Calculated properties

Crystal	System	Functional	Remark	Result
amorphous Si2N2O (1.7 NH2/nm², 3.4 OH/nm², 3.4 NH/nm²)	reaction O-H* + MoOCl4 → O-MoOCl3* + HCl, 1.18 nm² periodic slab model	r²SCAN+rVV10	this method missed its lab check on barriers; its edge-sharing tetrahedra may be unusually reactive; one patch of a glass that a learned potential made; the slab has a lower form	E_TS − E_IS, with the adsorbed state as initial state (IS) 0.43 eV; transition-state energy relative to the separated reactants -0.71 eV
non-crystalline SiO2 with 4.1 surface OH groups per square nanometer	reaction O-H* + MoOCl4 → O-MoOCl3* + HCl at a full inhibitor layer of bis(dimethylamino)dimethylsilane (bound by SiMe2(NMe2)2 + H* → SiC4H12N* + C2H7N; 2.1 per nm²), 1.45 nm² periodic slab model	optB88-vdW//r²SCAN+rVV10	not checked against measurements; one patch of a glass that a learned potential made; the adsorbed precursor is ionized, so this holds only at about one per cell; the slab has a lower form	E_TS − E_IS, with the adsorbed state as initial state (IS) 1.38 eV
(0001)-oriented α-Al2O3 with a hydroxylated surface, 15.3 bridge-bonded OH per nm²	reaction O-H* + SiH3(NSi2H6) → O-SiH3* + disilazane (first ligand exchange), 1.37 nm² simulation cell	RPBE//r²SCAN+rVV10	r2SCAN+rVV10 missed its lab check on barriers	surface reaction barrier from the adsorbed reactant, E_act 1.14 eV; transition-state energy relative to the separated reactants 1.50 eV; E_b,rev referenced to the adsorbed products 1.44 eV; overall energy barrier including desorption (largest rise from any state to a later one) 1.52 eV
amorphous MoO3 surface bearing 4.1 OH groups per square nanometer, a model of the native oxide on Mo metal	reaction HfCp(NMe2)3 → Hf(C5H5)(NMe2)2* + NMe2* (HfCp(NMe2)3 = (cyclopentadienyl)tris(dimethylamido)hafnium), 1.46 nm² periodic slab model	HSE06-D3(BJ)//r²SCAN+rVV10	r2SCAN+rVV10 missed its lab check on barriers; a lower path may exist; an electron probably moves on adsorption; its electronic state is in doubt; one patch of a glass that a learned potential made; the path was followed in a higher electronic state	E_TS − E_IS, with the adsorbed state as initial state (IS) 1.04 eV
amorphous HfO2 with 6.7 OH per nm²	reaction O-[C3H9Si]* + Hf(OtBu)4 → O-Hf(OtBu)3* + [C3H9Si]OtBu (Hf(OtBu)4 = tetrakis(tert-butoxo)hafnium) at a full inhibitor layer of (dimethylamino)trimethylsilane (bound by SiMe3(NMe2) + H* → SiC3H9* + C2H7N; 2.5 per nm²), 1.19 nm² cell	ωB97M-V//r²SCAN+rVV10	not checked against measurements; crowded by its periodic images; one patch of a glass that a learned potential made	E_TS − E_IS, with the adsorbed state as initial state (IS) 1.84 eV
H-passivated Ge(110)	reaction H* + H* → H2(g) (recombinative desorption) at two bonded surface atoms (Ge-H and Ge-H), 1.36 nm² simulation cell	r²SCAN+rVV10	this method missed its lab check on barriers	activation energy E_a 2.46 eV; E_b,rev referenced to the adsorbed products 1.12 eV
Si0.5Ge0.5(100)-(2×1), with one F on each dimer atom	etch step (*Ge)2GeF2 + HF(g) → (*Ge)GeF3 + *GeH (HF breaking the Ge-Ge back bond; once the site has reacted with 1 F2), 1.22 nm² cell	ωB97M-V//r²SCAN+rVV10 with a CCSD(T) cluster correction	r2SCAN+rVV10 missed its lab check on barriers; one random arrangement of the alloy	forward activation barrier starting from the adsorbed reactant 2.23 eV; transition-state energy relative to the separated reactants 1.72 eV; E_a,rev 1.72 eV
bare W(110)	reaction SiMe3(NHSiMe3) → C6H18NSi2* + H* (by C-H scission; SiMe3(NHSiMe3) = hexamethyldisilazane), 1.13 nm² cell	optB88-vdW//r²SCAN+rVV10	r2SCAN+rVV10 missed its lab check on barriers	E_TS − E_IS, with the adsorbed state as initial state (IS) 0.38 eV; transition-state energy relative to the separated reactants -0.39 eV
otherwise H-terminated 4H-SiC(0001) with bilayer steps	reaction SiH2Cl2(g) → SiHCl2* + H* (dissociative adsorption; SiHCl2 goes to the C atom and H to the Si atom) at an atom of a step's edge and a top atom bonded to it (bare C and bare Si), 2.62 nm² simulation cell	HSE06-D3(BJ)//r²SCAN+rVV10	r2SCAN+rVV10 missed its lab check on barriers	surface reaction barrier from the adsorbed reactant, E_act 0.27 eV; transition-state energy relative to the separated reactants -0.56 eV; reverse reaction barrier 2.38 eV; overall reaction barrier, maximum energy rise from any state to a subsequent state 0.27 eV
Si(111) with one H bonded to every outermost Si atom	etch step (*Si)SiF3 + HF(g) → *SiH + SiF4(g) (HF breaking the last Si-Si back bond; once the site has reacted with 2 HF), in-plane supercell area: 1.15 nm2	ωB97M-V//r²SCAN+rVV10 with a CCSD(T) cluster correction	r2SCAN+rVV10 missed its lab check on barriers	forward activation barrier starting from the adsorbed reactant 1.88 eV; transition-state energy relative to the separated reactants 1.67 eV; reverse barrier height referenced to the adsorbed products 3.74 eV
clean Pd(111)	etch step SF6(g) → F (on 1 Pd) + F (on 3 Pd) + SF4 (on 1 Pd), where the SF4 is held only through its F, with no bond from its S to the surface (SF6 breaking its S-F bond), in-plane supercell area: 1.05 nm2	RPBE//r²SCAN+rVV10	not checked against measurements; its electronic state is in doubt	forward activation barrier starting from the adsorbed reactant 0.80 eV; transition-state energy relative to the separated reactants 1.04 eV; E_a,rev 0.88 eV; overall activation energy, taken as the largest climb from any state to a later one 1.04 eV
AlN(0001), with NH2 on three in four of the top Al atoms and NH3 on the rest, carrying the product of N-H* + Ru(EtCp)2 → N-Ru(EtCp)* + EtCpH	reaction Ru(EtCp)* + H2 → RuH* + EtCpH, 1.00 nm² periodic slab model	r²SCAN+rVV10	not checked against measurements; a higher saddle may lie on the way; the polar slab has an unscreened field; the precursor's own reaction is doubtful; the reference surface relaxed to a lower form	E_TS − E_IS, with the adsorbed state as initial state (IS) 1.36 eV; transition-state energy relative to the separated reactants 1.29 eV
amorphous Ta2O5 with 4.7 OH per nm²	reaction O-H* + AlMe2Cl → O-AlMeCl* + CH4 (first ligand exchange), 1.27 nm² cell	RPBE//r²SCAN+rVV10	r2SCAN+rVV10 missed its lab check on barriers; one patch of a glass that a learned potential made; other bonds change too	surface reaction barrier from the adsorbed reactant, E_act 0.71 eV
β-Si3N4(0001) with surface group densities of 6.0 nm⁻² for NH2 and 6.0 nm⁻² for NH	etch step (*N)2(*NH)Sn(NH2) + HF(g) + H2O(g) → (*N)2(*NH)SnF + H2O(g) + NH3(g) (HF replacing NH2, with H2O as the proton's relay; Sn in place of the reacting Si atom), lateral cell size: 1.50 nm²	HSE06-D3(BJ)//r²SCAN+rVV10 with a ωB97M-V cluster correction	r2SCAN+rVV10 missed its lab check on barriers	activation barrier (from an intermediate) 0.31 eV; transition-state energy relative to the separated reactants -0.77 eV; back-reaction barrier from an intermediate 0.77 eV; overall energy barrier (largest increase from any state to a subsequent one, including desorption) 0.96 eV
clean Ru(0001)	reaction tBuCOOH → O2CtBu* + H* (by O-H scission; tBuCOOH = pivalic acid), 1.01 nm² periodic slab model	optB88-vdW//r²SCAN+rVV10	r2SCAN+rVV10 missed its lab check on barriers	E_TS − E_IS, with the adsorbed state as initial state (IS) 0.42 eV; transition-state energy relative to the separated reactants -0.70 eV
clean (100)-oriented TiN surface	reaction RuCp2 → C10H9Ru* + H* (by C-H scission, with the H going to the surface's N; RuCp2 = bis(cyclopentadienyl)ruthenium) at a full inhibitor layer of butanal (bound by butanal → C4H7O* + ½ H2; 5.6 per nm²), 1.78 nm² periodic slab model	rev-vdW-DF2//r²SCAN+rVV10	not checked against measurements; a spectator ligand has slipped on or left its metal; an unconfirmed saddle; its electronic state is in doubt; the inhibitors move aside, over an unknown barrier	E_TS − E_IS, with the adsorbed state as initial state (IS) 3.63 eV